DFT results

formula  symmetry  case  theory  remark  result
(11-20)-oriented hexagonal SrHOCl surface  No. 186  8.2 Å film  HSE06  -  distance between the film's outermost nuclei 6.733 Å; shortest distance between two atoms 0.958 Å
In3Ga2As5  C2  (100) surface, 18.7 Å film  LDA  doubtful: it includes the strain energy of another functional's geometry  surface energy 1.02 J/m2